DFT results

With DFT-r2SCAN, we obtain for Zr₄C₃ (P4₁22) a net magnetization of 0.00 Bohr magnetons per atom. Calculations on Sc2Ge (P-62m) with DFT-r2SCAN yield a net magnetization of 0.66 Bohr magnetons per atom. With DFT-r2SCAN, we obtain for Mn₂NiSb (Pmn2₁) a net magnetization of 0.00 Bohr magnetons per atom. With DFT-r2SCAN, we obtain for Cu₅InO₄ (P-1) (remark: the magnetic order is undecided) a net magnetization of 0.01 Bohr magnetons per atom. Calculations on Ag5(HF2)2F8 (C2/m) with DFT-r2SCAN yield a net magnetization of 0.00 Bohr magnetons per atom. With r²SCAN+U, we obtain for CaCr2O4 (Pnma) a net magnetization of 0.00 Bohr magnetons per atom. With DFT-HSE06, we obtain for SnW2O7 (P2/c) a net magnetization of 0.00 Bohr magnetons per atom. With r²SCAN+rVV10, we obtain for TlBaF₅ (Pbcm) a net magnetization of 0.00 Bohr magnetons per atom. With r²SCAN+D4, we obtain for TeSe2 (C2) a net magnetization of 0.00 Bohr magnetons per atom. Calculations on HfFeZn₂ (R-3m) with DFT-r2SCAN (remark: the magnetic order is undecided) yield a net magnetization of 0.10 Bohr magnetons per atom. With r²SCAN+rVV10, we obtain for ScMn2Si2 (I4/mmm) a net magnetization of 0.00 Bohr magnetons per atom. Calculations on Ba2Sr2MnFeTaWO12 (P-4) with DFT-r2SCAN yield a net magnetization of 0.00 Bohr magnetons per atom. Calculations on Mn₂Al₂O₇ (P-1) with DFT-r2SCAN yield a net magnetization of 0.00 Bohr magnetons per atom. Calculations on Sc₃Au (Pnma) with DFT-r2SCAN yield a net magnetization of 0.00 Bohr magnetons per atom. With DFT-r2SCAN, we obtain for FeSi₂B₁₂ (Pnma) a net magnetization of 0.00 Bohr magnetons per atom. With DFT-r2SCAN, we obtain for ZnSc₂S₄ (P4/mmm) a net magnetization of 0.00 Bohr magnetons per atom. With r²SCAN+rVV10, we obtain for TiP₃N₆ (P2₁2₁2) a net magnetization of 0.00 Bohr magnetons per atom. With r²SCAN+rVV10, we obtain for HgBeSe₂ (P3) a net magnetization of 0.00 Bohr magnetons per atom. With DFT-r2SCAN, we obtain for BaCr₂Te₄ (Pmmn) (remark: the magnetic order is undecided) a net magnetization of 0.00 Bohr magnetons per atom. With DFT-r2SCAN, we obtain for AuGeNbO₅ (R-3m) a net magnetization of 0.00 Bohr magnetons per atom. With r²SCAN+rVV10, we obtain for Bi (I41/a) a net magnetization of 0.00 Bohr magnetons per atom. With r²SCAN+rVV10, we obtain for PtN2O7 (P-1) a net magnetization of 0.00 Bohr magnetons per atom. Calculations on BaZr(BO₃)₂ (R-3c) with r²SCAN+rVV10 yield a net magnetization of 0.00 Bohr magnetons per atom. With r²SCAN+rVV10, we obtain for SiO(NO3)2 (Fmmm) a net magnetization of 0.00 Bohr magnetons per atom.